[HSE06 hybrid DFT] CdCa3Br8 (R-3m): calculated E_gap = 4.28 eV
[DFT (PBEsol)] Hf2NaN3 (Immm): electronic dielectric constant = 9.44, lowest zone-centre optical mode frequency = 115 1/cm, maximum phonon frequency ω_max at Γ (with NAC) = 630 1/cm, mean infrared-active phonon frequency = 193 1/cm
[r²SCAN, of the electrons alone] NaLiWO4 (Imma): refractive index = 1.708, birefringence magnitude = 0.029
[DFT (PBEsol)] Zn3Ni4Ge5 (P-43m): magnetization M = 0.00 μB/atom